- single Zn_Ti substitutional defect in the first atomic layer of C54-TiSi2(131) with mixed Si/Ti termination, a < b < c setting: rev-vdW-DF2 (remark: this method missed its lab check on pure metals) Zn_Ti defect formation energy with chemical potentials from solid Zn and solid Ti 1.00 eV, energy change on moving the impurity to this site from an equivalent site 4.6 Å below the surface -2.12 eV
- Br substituting for one Ru atom at a depth of 4.2 Å in Al/Ru-terminated RuAl(110): rev-vdW-DF2 (remark: this method missed its lab check on pure metals) substitutional formation energy E_f (μ_Br from gaseous HBr minus 1/2 H2, μ_Ru from bulk solid Ru) 3.36 eV
- Rh substituting for one Ti atom at a depth of 0.8 Å in Si/Ti-terminated TiSi(210), a > c > b: r2SCAN+rVV10 on rescaled rev-vdW-DF2 geometries (remark: the same calculation in rev-vdW-DF2 missed its lab check on pure metals) Rh_Ti defect formation energy with chemical potentials from solid Rh and solid Ti 0.55 eV, energy change on moving the impurity to this site from an equivalent site 5.1 Å below the surface -0.75 eV
- single Pd_Al defect 1.1 Å beneath the Al-terminated Al3Ta(110) surface: RPBE on rescaled rev-vdW-DF2 geometries (remark: the same calculation in rev-vdW-DF2 missed its lab check on pure metals) Pd_Al defect formation energy with chemical potentials from solid Pd and solid Al -0.17 eV, energy change on moving the impurity to this site from an equivalent site 4.0 Å below the surface -0.51 eV